* gaseous methoxytrimethylsilane (SiMe3(OMe)), O atom (bonded to C and Si), isolated-molecule calculation: RPBE ΔSCF on r²SCAN+rVV10 geometries O 1s CEBE (vs. vacuum, calibrated to one measured line) 537.50 eV, oxygen 1s core-electron binding energy shift (ΔCEBE) from O bonded to 2 H in gaseous H2O -2.40 eV
* the gas-phase ion-pair formation e⁻ + BMe2(SMe) → BMe(SMe)⁺ + CH3⁻ + e⁻: r²SCAN-D4//ωB97X-D3(BJ) (remark: not checked against measurements) 0 K thermochemical limit for the reaction 10.58 eV
* the reaction SiIN(C(CH3)(NCH(CH3)2))(CH(CH3)2)* → SiN(C(CH3)(NCH(CH3)2))(CH(CH3)2)* + I* on Ni-terminated δ-Ni2Si(100) (axes b < a < c): optB88-vdW//rev-vdW-DF2 (remark: the same calculation in rev-vdW-DF2 missed its lab check; the barrier may be too low, as DFT didn't follow the whole path) intrinsic activation energy of the surface step, from the adsorbed reactant 0.04 eV
* clean Si(001)-(2×1), reaction Ga(CH3)3(g) → Ga(CH3)2* + CH3* (dissociative adsorption; the two halves go to the two atoms of one dimer) at whichever two nearby dimer atoms give the lowest path (bare Si and bare Si), A = 2.36 nm² per surface cell: r²SCAN+rVV10 (remark: not checked against measurements) reactant adsorption energy (negative if bound) -0.52 eV, product energy referenced to the separated reactants -2.86 eV
* low-density a-InGaZnO4 (ρ = 5.53 g/cm³), O atom (bonded to 2 In and 2 Zn; 2.23 Å from the defect) at an O vacancy (charge +2; the missing O was bonded to 2 In and 2 Zn; nearest metals In at 2.0 Å, Zn at 2.5 Å, In at 2.6 Å, Zn at 3.1 Å and Zn at 3.3 Å): HSE06 on r²SCAN geometries (remark: such values missed their lab check; a learned potential made the glass; includes a lasting rearrangement of the glass) C_Q (e²qQ/h) of ¹⁷O -2.56 MHz
* CH3(ads) layer on TiSi(210) (Si-term., b < c < a), in-plane cell area 0.97 nm²: optB88-vdW//rev-vdW-DF2 (remark: not checked against measurements) ΔE_ads per adsorbate (mean, 1.0 nm^-2, negative = exothermic) -1.98 eV
* monocation [Sn(OH)3(H2O)3]⁺ in water solution, octahedral structure, 2S + 1 = 1: ωB97M-V/SMD//B3LYP-D4 with no outer waters Sn–OH Wiberg bond index (min) 0.64, maximum Sn–OH Wiberg bond index 0.66, Sn–Ow Wiberg bond index (min) 0.30, WBI_max(Sn–OH₂) 0.31
* orthorhombic Hf0.5Zr0.5O2(100)/amorphous SiO2 stack, Hf atom (bonded to 7 O at 2.06 to 2.46 Å; 2.0 Å from the defect's centre; 1.4 Å into the orthorhombic Hf0.5Zr0.5O2 from the interface) at an O vacancy (charge +2; 0.3 Å into the orthorhombic Hf0.5Zr0.5O2 from the interface) in a stack: PBEsol ΔSCF on HSE06 geometries (remark: atoms' shifts narrowly missed their lab check; one small model of the interface; the alloy is an ordered stand-in; includes a wider rearrangement of the stack; atoms move off their sites; the defect has rebonded away from its first site; the frozen core made Hf's shifts 21% too large in test molecules) ΔBE (Hf 4f, same atom, with defect minus without) 0.61 eV, contribution of initial-state effects to the hafnium 4f XPS shift compared with the same atom without the defect 0.62 eV, core-hole screening contribution to the Hf 4f shift with respect to the same atom in the absence of the defect -0.01 eV
* Sc-substituted Pbca Hf0.5Zr0.5O2 (antipolar orthorhombic), Sc/(all cations) = 6.25%, compensating O vacancy site fraction = 1.56%, on a (001) polar-phase template at -1% epitaxial strain, in its own energetically favored orientation, one Hf15Zr15Sc2O63 quasirandom configuration: r²SCAN+rVV10 (remark: not checked against measurements) ΔE relative to the polar Pca2_1 film -18.8 meV per formula unit
* bond scission of adsorbed SiClOCH3 that gives CH3O* and SiCl* on the Si-terminated (10-12) surface of NbSi2: harmonic transition-state theory on RPBE//rev-vdW-DF2 (remark: the barrier may be too low, as DFT didn't follow the whole path) log10 kf(200 °C) in s⁻¹ 10.6, log10 kf(300 °C) in s⁻¹ 10.9, log10 kf(400 °C) in s⁻¹ 11.1, 300 °C reverse rate constant per site at unit coverages, log10(k/s⁻¹) 5.3
* gas-phase reaction RuCp2 + SiH(OSiH3)3 → RuHCp + Si(OSiH3)3(cyclo[CHCHCHCHCH]), second reactant: a molecular model of a hydride; surface modeled: silica: ωB97X-D3(BJ) entropy change at 298 K and 1 bar from the separated reactants to the singlet activated complex of step 2 of 2 -201.0 J/(mol K), zero-point energy contribution to the transition-state enthalpy relative to the separated reactants (singlet pathway, step 2 of 2) 2.3 kJ/mol
* β-Si3N4(0001) with 6.0 NH2 and 6.0 NH per nm², reaction N-H* + SiI4 → N-SiI3* + HI (first ligand exchange), 1.50 nm² cell: transition-state theory on rev-vdW-DF2//r²SCAN+rVV10 (remark: r2SCAN+rVV10 missed its lab check on barriers; a lower path may exist) log10 k (s⁻¹) for barrier crossing from the adsorbed state, 300 °C 2.8, log10 k (s⁻¹) for barrier crossing from the adsorbed state, 400 °C 4.1
* aqueous cleavage of the Si-C bond of Si(OH)3-CH2NH2 (a cluster model of a low-k film, as made or after a plasma) by acid hydrolysis with H3O⁺, 3 additional explicit water molecules, 1 M etchant, associative mechanism: DLPNO-CCSD(T)/CBS//B3LYP-D4 plus ωB97M-V/SMD solvation (remark: this method missed its lab check) relative Gibbs energy of the pre-reactive complex (25 °C, separated reactants as zero) -43.4 kJ/mol, first transition-state free energy referenced to the reactants at infinite separation (silicon–oxygen bond formation, 25 °C) -3.4 kJ/mol, free energy of the adduct intermediate relative to the isolated reactants at 25 °C -3.4 kJ/mol, Gibbs free energy change from the separate reactants to transition state 2 (Si–C bond rupture with 2 H transfers) at 25 °C 122.4 kJ/mol, Gibbs energy ΔG of the post-reactive complex relative to the reactants at infinite separation (25 °C) -155.6 kJ/mol
* α-cristobalite SiO2(101) with 4.9 single silanols per nm², C atom (in C4H10Al; bonded to 2 H, C and Al; C-C 1.54 Å, C-Al 1.97 Å) of the adsorbed product of the step O-H* + AlEt3 → O-AlEt2* + C2H6, coverage 0.61 per nm²: r²SCAN ΔSCF on r²SCAN+rVV10 geometries (remark: its lab check passed, but had no case like this; the product may have lower forms) BE(C 1s) relative to E_vac of the surface prior to adsorption (single-line experimental calibration) 288.95 eV
* a Si dangling bond (backed by three C) near the interface of Al2O3 on 4H-SiC(0001), 0.8 Å into the 4H-SiC from interface 1, the Si face, (0001), of 4H-SiC against Al2O3, total charge +1, reaction: Si-H + H in a bond of the channel → bare Si + H2: HISS (remark: one path at one site in one model; an end point may not be fully relaxed; more than one step, with one saddle converged; the path dips below its end; the same calculation in HSE06 missed its lab check) reverse reaction barrier 0.53 eV
* amorphous indium gallium zinc oxide with an atomic ratio of In:Ga:Zn = 1:4:1, O atom (bonded to 2 Ga and 1 Zn; 3.19 Å from the defect) at an O vacancy (charge 0; the missing O was bonded to 3 Ga; nearest metals Ga at 1.6 Å, Ga at 1.7 Å, Ga at 2.4 Å, Ga at 2.8 Å and Ga at 3.2 Å): r2SCAN (remark: such values missed their lab check; a learned potential made the glass) C_Q (e²qQ/h) of ¹⁷O 3.48 MHz, asymmetry parameter η of the electric field gradient tensor 0.78
* the reaction Ti(C6H6)2* → Ti(cyclo[CCHCHCHCHCH])(C6H6)* + H* on Al-terminated γ-TiAl(110): r²SCAN+rVV10//rev-vdW-DF2 (remark: this method puts whole depositions too far uphill; the slab's lower magnetic state isn't used) ΔEr (each adsorbed species calculated separately) -1.24 eV
* gaseous S3, name: trisulfur: ωB97M-V without VV10//ωB97X-D3(BJ) molecular dipole moment 0.56 D
* Nb (niobium) [Im-3m, #229], freestanding (110) thin film (t = 1.88 nm), number of atomic layers N = 8: r2SCAN optimized spacing between layers 1 and 2, counted from the top surface 2.248 Å, optimized spacing between layers 2 and 3, counted from the top surface 2.348 Å, optimized spacing between layers 3 and 4, counted from the top surface 2.345 Å
* an isolated pair of neutral H and Li atoms, lowest electronic state found, relative to the separate atoms: scalar-relativistic r²SCAN (remark: not checked against measurements) interatomic potential at 0.6 Å 11.80 eV, interatomic potential at 0.7 Å 7.161 eV, interatomic potential at 0.8 Å 3.945 eV, interatomic potential at 0.9 Å 1.714 eV, interatomic potential at 1 Å 0.179 eV, interatomic potential at 1.1 Å -0.861 eV
* H interstitial in amorphous In-Zn-O (In:Zn = 2:1), structure 2, 168 atoms per cell, EF = EC, μ = ½E(H2): HSE06 (remark: a learned potential made the glass; not checked against measurements; includes a lasting rearrangement of the glass) ΔEf of OH adjacent to two trapped electrons at its lowest-energy site (q = -1) 0.10 eV
* O-vacancy defect in an a-In-Zn-O film composition of In:Zn = 1:3 (atomic), number of atoms: 153, sample index: 5: HISS (remark: a learned potential made the glass; not checked against measurements) energy of the conduction band minimum relative to the (+2/0) transition level, between each charge state's most favourable site 0.12 eV
* amorphous indium gallium zinc oxide with an atomic ratio of In:Ga:Zn = 2:1:1, O atom (bonded to 3 In and 1 Zn at 2.04 to 2.25 Å), sample 3, generated by quenching, no defect introduced: r2SCAN (remark: such values missed their lab check; a learned potential made the glass) C_Q (e²qQ/h) of ¹⁷O -3.98 MHz, asymmetry parameter η of the electric field gradient tensor 0.22
* gas-phase reaction Ga(tBu)Cl2 → GaHCl2 + Me2C=CH2: CCSD(T)//PBE0-D3(BJ) (remark: the same calculation in ωB97M-V missed its lab check) one-step activation enthalpy at 298 K 196.8 kJ/mol
* [Si(C6H4NO2)(OH)3] (solvent: water), trigonal bipyramidal, singlet, ligand bound by 1 carboxyl O and 1 ring N; ligand, in any protonation state: picolinate: B3LYP-D4/C-PCM with no outer waters Si–O(carboxyl) bond length 1.747 Å, Si–N(ring) distance 2.013 Å, shortest distance from Si to a coordinated hydroxide oxygen 1.658 Å, largest Si–O(hydroxido) bond distance 1.694 Å
* Zn_Mo defect in a free-standing 2H-MoS2 monolayer: r²SCAN+rVV10+SOC (remark: such values missed their lab check) transition level ε(0/+1) measured from the VBM 0.04 eV, transition level ε(0/+1) measured down from the CBM 1.69 eV, defect level ε(+1/0) with respect to the vacuum level -6.08 eV, transition level ε(-1/0) measured from the VBM 0.91 eV, transition level ε(-1/0) measured down from the CBM 0.82 eV, defect level ε(0/-1) with respect to the vacuum level -5.21 eV
* alpha-germanium selenide, Ni dopant on a Ge site: HSE06 (remark: this method missed its lab check on levels) luminescence band width at 300 K for capture of an electron by the defect with charge 0 0.25 eV
* gas-phase ion-pair formation e⁻ + Ru(allyl)Br(CO)2 → RuBr(CO)2⁻ + allyl⁺ + e⁻: PBE0-D3(BJ)//ωB97X-D3(BJ) (remark: not checked against measurements) 0 K thermochemical limit for the reaction 7.78 eV
* CH3C adsorbed on Rh(211): optB88-vdW//rev-vdW-DF2 (remark: the same calculation in rev-vdW-DF2 missed its lab check) E_form using CH4 gas and H2 gas as references 0.97 eV
* cubic zinc telluride, W dopant on a Zn site: DD-RSH-CAM ZPL (e⁻ capture at q = +1) 1.55 eV, structural relaxation energy after a defect of charge +1 captures an electron 0.22 eV, mean phonon energy ħω for electron capture at q = +1 19 meV, lower bound on the HR factor for electron capture at charge +1 11.9, classical electron capture barrier for charge state +1 1.99 eV, vertical emission energy for radiative electron capture by the +1 state 1.33 eV
* otherwise clean Si(001)-2×1, with one C atom just under the site, reaction Cl* + H* → HCl(g) (recombinative desorption) at neighbouring atoms of two dimers in one row (Si-Cl and Si-H), 2.36 nm² cell: RPBE//r²SCAN+rVV10 (remark: not checked against measurements; a bare dimer is flat rather than buckled in some state; a state with two lone dangling bonds may have a lower, spin-polarized form) ΔE_rxn (separated products) 2.50 eV, energy of reaction to the adsorbed products (desorption not included) 2.55 eV, product desorption energy -0.04 eV
* Pd2Si (palladium silicide) [P-62m, #189], freestanding (0001) thin film (t = 0.19 nm), 1 atomic layer, both faces Pd/Si-terminated and cut 1.75 Å above the next Pd/Si layer, 300 K, current along [11-20]: PBEsol on rescaled r²SCAN geometries (remark: not checked against measurements) width-normalised Sharvin conductance GSh/W 3.02 G₀/nm, ballistic conductance per unit cross-sectional area 1.21 ×10¹⁵ S/m², specific ballistic conductance (G/A) divided by its bulk value 3.44, conductivity relative to bulk at the same constant relaxation time 3.85